According to DFT (r2SCAN), InLa2LiS5 in Cmc2_1, #36 has a magnitude of the In quadrupole coupling constant of 81.7 MHz and a position of the highest-frequency peak in the indium NQR spectrum of 13.6 MHz.